Calculated properties

Compound; Space group; Case; Functional; Remark; Result
ζ′-Au5Sn; -; Co at the Sn position (Co(Sn)), 1 out of 4; SevenNet-0 (machine-learned potential); -; substitution energy E_sub 1.37 eV
PoBiBr; No. 156; two-dimensional structure, thickness of 2 layers; rVV10; doubtful; EA 4.02 eV
titanium palladium silicide (Ti2PdSi2); No. 12; As at the Si position (As(Si)) (next to 3 Pd, 1 Si and 5 Ti), 1 out of 12; r²SCAN+SOC; -; substitution energy E_sub 0.46 eV
CaAuAgIn; F-43m; neutral In vacancy, 32-atom cell, from the pure elements; PBEsol; doubtful; formation energy E_f 1.69 eV
Ti5VC3N3; No. 6; P at the N position (P(N)) (next to 5 Ti and 1 V), 1 out of 6; PBEsol; -; DOS near E_F (about ±0.4 eV) 0.369 states/eV per atom
barium lead hafnium oxide (BaPbHf2O6); No. 38; neutral Hf vacancy (V(Hf)), periodic cell with 40 atoms; r²SCANh; -; "theoretical largest energy gap near the Fermi level 2.996 eV; theoretical HOMO-LUMO gap 1.398 eV"
Zr4BN2; No. 11; -; LDA; -; DOS near E_F (about ±0.4 eV) 0.454 states/eV per atom
t-lanthanum orthovanadate; -; Zn at the vanadium position (Zn(V)), 1 out of 6; r2SCAN; -; "a 7.481 Å; cell parameter along the c axis 6.559 Å; avg. dopant–NN distance (4 neighbors) 1.828 Å; ΔV/V (per-atom volumes) 0.598 %"